According to optB88-vdW//rev-vdW-DF2, HCN adsorbed on the Ru(0001) surface precovered with 7.9 × 10^14 F atoms/cm² (A = 1.02 nm²) (remark: the same calculation in rev-vdW-DF2 missed its lab check on clean surfaces) has a ΔE$_{ads}$ (negative for stable adsorption) of -1.14 eV and a weakening of adsorption relative to the clean surface (positive if weaker) of 0.72 eV. At the r2SCAN+rVV10 level, GaMe3 adsorbed on Si(100)-(2×1), with one NH2 and one H on each dimer, and every NH2 on the same side of the row (associative (non-dissociative) adsorption at 0.85 nm⁻²) (remark: not checked against measurements) shows a binding energy to the surface (negative if bound) of -1.00 eV. At the r2SCAN+rVV10//rev-vdW-DF2 level, adsorbed NO on Pt(111) (remark: the same calculation in rev-vdW-DF2 missed its lab check) shows a ΔE$_{ads}$ (negative for stable adsorption) of -2.18 eV and a formation energy w.r.t. NH$_{3}$(g) + H$_{2}$O(g) + H$_{2}$(g) of 2.28 eV. According to r2SCAN+rVV10//rev-vdW-DF2, the SiBr$_{2}$I$_{2}$/TiSi$_{2}$(021) adsorption system (C49 phase, Si outermost layer, axes ordered a < c < b) (remark: the same calculation in rev-vdW-DF2 missed its lab check; some starts fell apart, so it may be short-lived) has a ΔE$_{ads}$ (negative for stable adsorption) of -0.56 eV and an energy of formation from HBr(g), SiH$_{4}$(g), HI(g) and H$_{2}$(g) of -3.49 eV. At the ωB97M-V//r2SCAN+rVV10 level, SO2 adsorbed on α-quartz SiO2(0001) with 9.7 geminal silanols per nm² (coverage 0.70 per nm², intact) (remark: the same calculation in r2SCAN+rVV10 missed its lab check) shows a binding energy to the surface (negative if bound) of -0.30 eV. According to RPBE//rev-vdW-DF2, MoOCl$_{3}$ on Mo/N-terminated β-Mo$_{2}$N(001) (remark: the same calculation in rev-vdW-DF2 missed its lab check) has a ΔE$_{ads}$ (negative for stable adsorption) of -3.68 eV and an E$_{form}$ using solid Mo and HCl, H$_{2}$O and H$_{2}$ gases as references of -4.32 eV. At the r2SCAN+rVV10 level, adsorbed S atom on amorphous HfO$_{2}$ (6.7 OH/nm²) (adsorbate density 0.84 nm^-2) (remark: not checked against measurements; one small patch, and a learned potential made the glass; a bond of the surface opens) shows a binding energy to the surface (negative if bound) of -2.21 eV. According to ωB97M-V//r2SCAN+rVV10, TiCl4 adsorbed on hydroxylated wurtzite ZnO(0001), with 5.6 bridging OH per nm² (coverage 0.92 per nm², intact) (remark: not checked against measurements; the slab has an unscreened polarization field; a bond of the surface opens) has a binding energy to the surface (negative if bound) of -3.88 eV. According to r2SCAN+rVV10 in VASP, octafluorocyclobutane adsorbed on hydroxylated α-Al2O3(0001), with 15.3 bridging OH per nm² (associative (non-dissociative) adsorption at 0.73 nm⁻²) (remark: not checked against measurements) has a binding energy to the surface (negative if bound) of -0.46 eV. According to RPBE//rev-vdW-DF2, Al(N(CH3)2)2(iPr-amd) adsorbed on Al/Ni-terminated NiAl(110) (iPr-amd: N,N'-diisopropylacetamidinate) (remark: the same calculation in rev-vdW-DF2 missed its lab check) has a ΔE$_{ads}$ (negative for stable adsorption) of 0.40 eV and an E$_{form}$ using solid Al and CH$_{4}$, NH$_{3}$ and H$_{2}$ gases as references of 12.12 eV. At the ωB97M-V//r2SCAN+rVV10 level, H2S adsorbed on a free monolayer of h-BN (coverage 0.74 per nm², intact) (remark: not checked against measurements) shows a binding energy to the surface (negative if bound) of -0.19 eV. At the RPBE-D3//r2SCAN+rVV10 level, C$_{2}$H$_{6}$ on clean Si$_{0.5}$Ge$_{0.5}$(100), p(2×2) reconstruction with asymmetric (buckled) dimers (associative (non-dissociative) adsorption at 0.82 nm⁻²) (remark: the same calculation in r2SCAN+rVV10 missed its lab check; one random arrangement of the alloy) shows a binding energy to the surface (negative if bound) of -0.24 eV. At the rev-vdW-DF2 level, Cu(hfac)2 adsorbed on Cu(111) (hfac: hexafluoroacetylacetonate) (remark: this method missed its lab check) shows a ΔE$_{ads}$ (negative for stable adsorption) of -1.65 eV and a formation energy E$_{f}$ with respect to solid copper and gaseous H$_{2}$O, CH$_{4}$, HF and H$_{2}$ of 18.89 eV. According to r2SCAN+rVV10, Pt(MeCp)Me3 adsorbed on hydroxylated rutile SnO2(110), with 4.7 terminal OH and 4.7 bridging OH per nm² (associative (non-dissociative) adsorption at 0.78 nm⁻²) (remark: not checked against measurements; the gap nearly closes, so it's sensitive to the cell and method; depends on the slab's thickness) has a binding energy to the surface (negative if bound) of -0.70 eV. At the r2SCAN+rVV10//rev-vdW-DF2 level, adsorbed MoOCl$_{4}$ on Mo(110) (remark: the same calculation in rev-vdW-DF2 missed its lab check; some starts fell apart, so it may be short-lived) shows a ΔE$_{ads}$ (negative for stable adsorption) of -6.79 eV and an E$_{form}$ using solid Mo and HCl, H$_{2}$O and H$_{2}$ gases as references of -7.48 eV. According to r2SCAN+rVV10, HBr on unpassivated RuAl(110) (associative (non-dissociative) adsorption at 1.00 nm⁻²) (remark: this method missed its lab check; at best metastable, as a reacted form is lower in r2SCAN+rVV10) has a binding energy to the surface (negative if bound) of -0.61 eV.